Calculated properties

Task: estimate the Meep, on r²SCAN+U with the gap of HSE06 result for MgMo2O4 (Fd-3m).
Answer: wire-grid extinction ratio at 193 nm 34.4 dB and wire-grid transmittance at 193 nm 19 %

Task: estimate the Meep, on r²SCAN+rVV10 with the gap of HSE06 result for Pb₃GeS₄ (I4/mmm).
Answer: wire-grid extinction ratio at 193 nm 8.7 dB and wire-grid transmittance at 193 nm 25 %

Task: estimate the an index that was given by hand result for polonium dioxide (Fm3̄m) (gap: HSE06, wavelength: 193, period: 100, width: 30, height: 150) (remark: with an index that was given by hand).
Answer: wire-grid extinction ratio at 193 nm 28.6 dB, wire-grid transmittance at 193 nm 31 %, film's refractive index n at 193 nm 2.87 and film's extinction coefficient k at 193 nm 2.50

Task: estimate the Meep, on r²SCAN result for Tc6Ru2H (Fm-3m).
Answer: wire-grid extinction ratio at 193 nm 14.3 dB and wire-grid transmittance at 193 nm 35 %